DFT results

revPBE gives tetragonal CsCd4As3 (space group P4/mmm) a min. optical phonon freq. at Γ (imag. as negative) of 38.14 cm^-1. PET-OMat-S (machine-learned potential) predicts that hexagonal TaNbVN3 (space group P-6) has a min. optical phonon freq. at Γ (imag. as negative) of 165.4 cm^-1. SevenNet-l3i5 (machine-learned potential) predicts that orthorhombic Pb2ZrNbO6 (space group Pmm2) has a min. optical phonon freq. at Γ (imag. as negative) of -62.83 cm^-1. GFN1-xTB (tight binding) gives wurtzite GaAs a min. optical phonon freq. at Γ (imag. as negative) of 46.29 cm^-1.